DFT results

At the DFT-LDA level, S1 Se1 Zn2(11-20) surface in P3m1 (7.8 Å thick layer) (remark: doubtful: it includes the strain energy of another functional's geometry) shows a specific surface energy of 0.5 J m-2.